diffusion Monte Carlo on cohesion (with LDA's fixed nodes) predicts that Ba<sub>5</sub>As<sub>2</sub>O<sub>2</sub> [Ima2] has a cohesive energy by diffusion Monte Carlo of 4.21 eV per atom.

r²SCAN predicts that tetragonal tungsten silicide [I4/mmm] has a bulk modulus of 235 GPa. Experiment gives it a bulk modulus of 222 GPa.

r²SCAN predicts that NbFe3Ni12 [P4/mmm] has a shear modulus of 104 GPa and a Young's modulus of 269 GPa.

r²SCAN predicts that the (111) surface of TiCoPt [Cmcm] has a work function of 4.29 eV.